DFT results

We ran HSE06 on r²SCAN+rVV10 geometries on Ge-doped polar orthorhombic Hf0.25Zr0.75O2 (Pca2₁) with Ge on 6.25% of cation sites (stress-free, one Zr23Hf7Ge2O64 SQS, homogeneous ferroelectric reversal along the tetragonal-mediated path) (remark: not checked against measurements) and found that its polarization reversal barrier is 19.5 meV per formula unit.